formula & space group & case & theory & result \\
\hline
Lu2SeS2 & P3_121 & - & r2SCAN+rVV10 & bulk modulus 79 GPa \\
AcTaO4 & Pnma & - & HSE & calculated band gap 4.96 eV \\
Cd2ZnO3 & Imm2 & - & HSE & volume 14.7 Å³ per atom \\
Ra2Zr6N9 & P-1 & - & r²SCAN & formation energy -1.65 eV per atom \\
CaTh4(AsO4)6 & C2 & neutral O vacancy & r²SCAN & change of the net moment by a vacancy 0.00 μB \\
Na6BiTaO8(021) surface & P2 & - & r²SCAN & surface energy 0.77 J/m² \\
CoMn7O8 & F-43m & - & r²SCAN & largest atomic moment 3.85 μB; magnetisation 0.00 T; lead of parallel spins over the best other order -276 meV per magnetic atom \\
K2AcF5 & Cmcm & - & r²SCAN & bulk modulus 27 GPa \\